{"formula": "pair of neutral Kr and Hf atoms in vacuum", "case": "zero of energy at infinitely separated atoms, lowest electronic state obtained", "xc": "scalar-relativistic r²SCAN", "remark": "not checked against measurements; lacks spin-orbit coupling, which matters here", "interaction energy at a separation of 1.8 Å [eV]": 9.915, "interaction energy at a separation of 2 Å [eV]": 4.732, "interaction energy at a separation of 2.2 Å [eV]": 2.302, "interaction energy at a separation of 2.4 Å [eV]": 1.173, "interaction energy at a separation of 2.6 Å [eV]": 0.632, "interaction energy at a separation of 2.8 Å [eV]": 0.345}
{"formula": "a-SiO2 (4.1 OH/nm²)", "case": "band of the Si-O stretch of O bonded to Hf and Si (mixed with the symmetric Hf-O stretch of O bonded to Hf and Si; motion of the slab's own bonds; the highest in wavenumber of 3 such; one mode per cell) at the reacting site after the step O-H* + (O)2HfCl2* → (O)3HfCl* + HCl (earlier: HfCl4 binds at O-H and loses Cl as HCl, then the grafted group loses Cl as HCl to another O-H), supercell cross-section 1.5 nm²", "xc": "DFT-PBEsol", "remark": "not checked against measurements; one small patch, and a learned potential made the glass; the product may have lower forms; rough, from few k-points", "in-plane IR intensity per cell (x + y) [km/mol]": 100}
{"formula": "monoclinic gallium oxide", "case": "Au replacing Ga, defect of charge +2 on the octahedral gallium site, ignoring scattering by free electrons and holes, mean over crystal directions", "xc": "PBEsol (partly with r²SCAN force constants) + T-matrix and Boltzmann transport", "remark": "the same calculation in r2SCAN missed its lab check on dopants that give free carriers; the defect's scattering is probably a little low", "critical defect density n_c for a 10% loss of lattice thermal conductivity (LTC) at room temperature [cm^-3]": 5.7e+19, "critical defect density n_c for a 50% loss of lattice thermal conductivity (LTC) at room temperature [cm^-3]": 8.1e+20}
{"formula": "gaseous WF5(NEtMe)", "case": "name: (ethylmethylamido)pentafluorotungsten", "xc": "ωB97M-V//ωB97X-D3(BJ)", "energy change of the anion on relaxation from the neutral geometry [eV]": -0.35}
{"formula": "monoclinic hafnium oxide", "sg": "P2_1/c", "case": "vacancy on the O sublattice neighboring Ti replacing Hf, charge +1, spin 1/2, on the O site with 3 Hf at a mean 2.08 Å, about C1 symmetry, nucleus: Hf with 7 O at 2.06 to 2.27 Å, 3.32 Å from the atom with the most spin", "xc": "DD-PBE0 on HSE06 geometries", "Voronoi spin population of the atom [electrons]": 0.003}
{"formula": "gas-phase dissociative electron attachment e⁻ + InCl2(OSiMe3) → InCl2 + OSiMe3⁻", "xc": "PBE0-D3(BJ)//ωB97X-D3(BJ)", "remark": "not checked against measurements", "thermochemical threshold at 0 K [eV]": 0.77}
{"formula": "near-interface N dangling bond with three Ga back bonds for Si3N4 on polar-oriented GaN", "case": "0.9 Å into the GaN from interface 2, the N face, (000-1), of GaN against Si3N4, total charge 0, reaction: N• + H2 → N-H + H", "xc": "DFT-r2SCAN", "remark": "one path at one site in one model; the released atom ends up bonded, not free; an end point may not be fully relaxed; only H's modes are counted; not checked against measurements", "ΔZPE of the forward barrier for H [eV]": -0.074, "ΔE_ZPE‡ (forward, D) [eV]": -0.053, "ZPVE correction to the reverse reaction barrier with H [eV]": -0.194, "zero-point shift of the backward barrier, ²H [eV]": -0.137, "ZPE correction to the reaction energy (H) [eV]": 0.120, "zero-point energy correction to the reaction energy, with deuterium [eV]": 0.085}
{"formula": "a Si vacancy with added 2 H near the interface of SiO2 on Si(001) (model 3)", "case": "3.4 Å into the Si from interface 1", "xc": "DFT-r2SCAN", "remark": "one site in one model; this method missed its lab check", "length of the Si-H bond, charge 0 [Å]": 1.491, "harmonic Si-H stretch frequency at charge 0 [cm^-1]": 2142, "anharmonic ν(Si-H), q = 0 [cm^-1]": 2057, "harmonic Si–D stretching frequency, charge state 0 [cm^-1]": 1541, "anharmonic ν(Si-D), q = 0 [cm^-1]": 1497}
{"formula": "product-side complex on the gas-phase ligand-exchange pathway from AlCl3 + Al(CH3)3 to Al(CH3)Cl2 + Al(CH3)2Cl", "case": "total electron spin 0", "xc": "r²SCAN-D4//ωB97X-D3(BJ)", "remark": "not checked against measurements", "enthalpy at 298 K with respect to the infinitely separated reactants [kJ/mol]": -166.5}
{"formula": "amorphous SiOCN network in which 11% of the atoms are hydrogen (simulation cell Si40O40N18C10H14)", "case": "reaction Si-C + NH3 → Si-NH2 + H-C of one molecule with one Si-C bond, at one 1.89 Å bond picked for a low transition state, with the attacked Si bonded to 2 O, 1 N and 1 C, and the leaving C to 2 H and 2 Si at angles of 101°, 111° and 118° to the bond", "xc": "r²SCAN+rVV10", "remark": "not checked against measurements; the glass is a bond-switching model", "energy of the pre-reaction complex relative to the gas-phase molecule and the bare glass [eV]": -0.19}
{"formula": "bare Si(001)-2×1 surface with one Sb atom occupying the closest equivalent top-layer position that has no bond to the site", "case": "reaction SiH2Cl2(g) → SiHCl2* + H* (dissociative adsorption) at the two atoms of one dimer (bare Si and bare Si), periodic surface cell, 2.36 nm²", "xc": "transition-state theory on rev-vdW-DF2//r²SCAN+rVV10", "remark": "r2SCAN+rVV10 missed its lab check on barriers", "log10 of the rate coefficient in s⁻¹ for crossing the barrier out of the adsorbed state at 800 °C": 10.9, "log10 of the rate coefficient in s⁻¹ for crossing the barrier out of the adsorbed state at 1000 °C": 11.1}
{"formula": "Mo(PF2)2(PF3) adsorbed on Mo(110)", "xc": "r²SCAN+rVV10//rev-vdW-DF2", "remark": "the same calculation in rev-vdW-DF2 missed its lab check; a ligand is bound by another atom than usual; some starts fell apart, so it may be short-lived", "E_f (vs. Mo(s), HF(g), PH3(g), H2(g)) [eV]": -8.19}
{"formula": "aqueous SiF3-OSiF3 + HF reaction (Si–O cleavage, SiO2 cluster model)", "case": "with 3 extra explicit water molecules and 1 M etchant, via an associative route", "xc": "ωB97M-V/C-PCM//B3LYP-D4", "remark": "this method missed its lab check", "Gibbs free energy of association of the separated reactants into the reactant complex at 25 °C [kJ/mol]": 24.5, "Gibbs free energy of the first transition state (Si-F bond formation and 2 H transfers) relative to the separated reactants at 25 °C [kJ/mol]": 29.0, "ΔG for forming the first intermediate, an adduct, from the separate reactants at 25 °C [kJ/mol]": 2.8, "Gibbs free energy of TS2 (Si–O bond formation) relative to the separated reactants at 25 °C [kJ/mol]": 13.5, "Gibbs free energy change from the separated reactants to the second intermediate, an adduct, at 25 °C [kJ/mol]": 18.4, "G_rel of the product complex (25 °C, reference: infinitely separated reactants) [kJ/mol]": 20.0}
{"formula": "bare TiN(100) versus amorphous SiO2 with 4.1 OH per nm²", "case": "initial uptake of MoCl5 after the inhibitor pyrrole (100 Pa; a layer with a one-molecule gap in each cell wherever it stays), precursor at 10 Pa", "xc": "transition-state theory on r²SCAN+rVV10 (no better than guessing on published processes)", "remark": "this method missed its lab check on sticking probabilities; first steps on ideal surfaces, not a film's selectivity; one patch of a glass that a learned potential made; the slab has a lower form; this approach missed its lab check on selectivity; uptake on SiO2 is rough; uptake on TiN(100) may be too high", "log₁₀ of the uptake selectivity ratio, TiN(100) over SiO2, at 250 °C": 1.0, "log₁₀ of the uptake selectivity ratio, TiN(100) over SiO2, at 400 °C": 1.8, "log₁₀ of the uptake selectivity ratio, TiN(100) over SiO2, at 550 °C": 2.2}
{"formula": "interstitial-type H defect near the boundary of non-crystalline HfO2 on non-crystalline InGaZnO4", "case": "within amorphous HfO2, 0.3 Å off interface 1, attached to 1 O in charge state q = +1, to 1 In and 1 Zn in charge state q = -1", "xc": "DFT-r2SCAN", "remark": "one site in one model; one charge is only metastable; the same calculation in HSE06 missed its lab check", "defect level (+1/0) above E_V of a-InGaZnO4 [eV]": 5.10}
{"formula": "homogeneous gas reaction RuF5 + H → RuF4 + HF (abstraction by H)", "xc": "PW6B95-D3(BJ)//ωB97X-D3(BJ)", "remark": "the same calculation in ωB97M-V missed its lab check on activation energies", "activation enthalpy at 298 K (from separated reactants, quintet path) [kJ/mol]": -35.1}
{"formula": "N2O adsorbed on F-terminated Si(100)-(2×1) with one F per dimer atom", "case": "coverage 0.85 per nm², reacted: split into N2 (unbound) and O (on Si), 1 N-O bond opened", "xc": "r²SCAN+rVV10", "remark": "not checked against measurements; other products may be lower", "adsorption energy of the reacted state relative to the gas-phase molecule (negative if exothermic) [eV]": -5.30}
{"formula": "bond-breaking step that turns adsorbed CHNH2 into adsorbed CHNH plus hydrogen adatom on Si/Ti-terminated Ti5Si3(0001)", "xc": "harmonic transition-state theory on RPBE//rev-vdW-DF2", "remark": "the program warned about an electronic state; its magnetic state may differ from rev-vdW-DF2's", "base-10 logarithm of the forward reaction rate constant in s⁻¹ at 200 °C": 1.0, "base-10 logarithm of the forward reaction rate constant in s⁻¹ at 300 °C": 3.1, "base-10 logarithm of the forward reaction rate constant in s⁻¹ at 400 °C": 4.6}
{"formula": "2H-molybdenum diselenide", "case": "Zn replacing Mo", "xc": "DD-RSH-CAM", "shortest Zn–Se separation, defect charge +1 [Å]": 2.56, "off-center displacement of Zn (charge state +1) [Å]": 0.29, "shortest Zn–Se separation, defect charge 0 [Å]": 2.58, "off-center displacement of Zn (charge state 0) [Å]": 0.20, "shortest Zn–Se separation, defect charge -1 [Å]": 2.57, "off-center displacement of Zn (charge state -1) [Å]": 0.09}
{"formula": "TiP-type ZrAs", "sg": "P63/mmc", "case": "r2SCAN structure", "xc": "HSE06 + Boltzmann transport with a constant mean free path", "remark": "the same calculation in r2SCAN missed its lab check", "apparent carrier concentration from the magnitude of the mean Hall coefficient at 295 K [×10²² cm⁻³]": 0.537, "Hall mobility at 295 K normalized to a 1 nm mean free path [cm² V⁻¹ s⁻¹]": 4.10}
{"formula": "gaseous CHI2", "case": "name: diiodomethyl radical", "xc": "ωB97M-V without VV10//ωB97X-D3(BJ)", "dipole moment [D]": 0.43}
{"formula": "bond-breaking step that turns adsorbed Ti(NH2)Cl into adsorbed Ti(NH)Cl plus hydrogen adatom on N/Ti-terminated TiN(100)", "xc": "harmonic transition-state theory on rev-vdW-DF2", "remark": "this method missed its lab check on barriers; the barrier may be too low, as DFT didn't follow the whole path", "base-10 logarithm of the forward reaction rate constant in s⁻¹ at 200 °C": 5.7, "base-10 logarithm of the forward reaction rate constant in s⁻¹ at 300 °C": 7.0, "base-10 logarithm of the forward reaction rate constant in s⁻¹ at 400 °C": 7.9, "log10 of the reverse reaction rate per site in s⁻¹ at unit coverages and 300 °C": 11.3}
{"formula": "dissociation of adsorbed H2O into adsorbed OH and H on O-precovered Ir(111) (9.7 O atoms per nm²)", "case": "cell cross-section 1.03 nm^2", "xc": "rev-vdW-DF2", "remark": "not checked against measurements; the layer rearranges into a higher form than its reference, and a lower one may exist; the search may have missed a lower arrangement of the layer", "surface reaction energy ΔE, each adsorbate in its own cell [eV]": 0.98}
{"formula": "β-Si3N4(0001) with 6.0 NH2 and 6.0 NH per nm²", "case": "reaction N-Hf(NH2)2(NEtMe)* + NH3 → N-Hf(NH2)3* + HNEtMe (co-reactant's ligand exchange; following N-H* + Hf(NEtMe)4 → N-Hf(NEtMe)3* + HNEtMe and then N-Hf(NEtMe)3* + NH3 → N-Hf(NH2)(NEtMe)2* + HNEtMe and then N-Hf(NH2)(NEtMe)2* + NH3 → N-Hf(NH2)2(NEtMe)* + HNEtMe; the grafted Hf is bonded to one NH and one NH2 of the surface), 1.50 nm² cell", "xc": "r²SCAN+rVV10", "remark": "not checked against measurements", "energy of adsorption before reaction, with negative values for bound states [eV]": -0.59, "reaction energy with both reactants and products at infinite separation [eV]": 0.27, "reaction energy for the lowest-energy site found, between separated reactants and separated products [eV]": 0.18, "reaction energy excluding product desorption (separated reactants to adsorbed products) [eV]": -0.17, "E_des of the gaseous product [eV]": 0.44}